DFT results

Within PBE, monoclinic ordered Cd₀.₅Zn₀.₅O (space group Cm) is found to have an average distance from Zn to its 4 nearest neighbors of 2.028 Å. Within PBE, triclinic Mg₃ZnGe₂Si₂N₈ (space group P1) is found to have an average distance from Zn to its 4 nearest neighbors of 2.064 Å. Within PBE, triclinic MgZn₃Si₄N₈ (space group P1) is found to have an average distance from Zn to its 4 nearest neighbors of 2.071 Å. Within PBEsol, triclinic ZnHg₂S₂Se (space group P1) is found to have an average distance from Zn to its 4 nearest neighbors of 2.373 Å. monoclinic CdMgZn₂S₂Se₂ (space group P2) was studied in PBEsol, where its average distance from Zn to its 4 nearest neighbors equals 2.398 Å and its average distance from Mg to its 4 nearest neighbors equals 2.498 Å. Within PBEsol, CdZn3Te4 (space group Pm) is found to have an average distance from Zn to its 4 nearest neighbors of 2.641 Å. Within LDA, monoclinic Mg₂Zn₃CdO₆ (space group Cm) is found to have an average distance from Zn to its 4 nearest neighbors of 1.955 Å and an average distance from Cd to its 4 nearest neighbors of 2.154 Å. monoclinic Mg₃ZnCd₂S₃Se₃ (space group Cm) was studied in PBE, where its average distance from Zn to its 4 nearest neighbors equals 2.424 Å and its average distance from Cd to its 4 nearest neighbors equals 2.614 Å. MgCdZnO3 (space group Cm) was studied in r2SCAN, where its average distance from Zn to its 4 nearest neighbors equals 2.001 Å. Cd8Zn3HgS2Se10 (space group P1) was studied in r2SCAN, where its average distance from Zn to its 4 nearest neighbors equals 2.483 Å. monoclinic Mg₂ZnCd₅O₈ (space group Pm) was studied in r2SCAN, where its average distance from Zn to its 4 nearest neighbors equals 2.002 Å and its average distance from Cd to its 4 nearest neighbors equals 2.198 Å. monoclinic ZnCd₄SSe₂Te₂ (space group Cm) was studied in PBE, where its average distance from Zn to its 4 nearest neighbors equals 2.507 Å and its average distance from Cd to its 4 nearest neighbors equals 2.746 Å.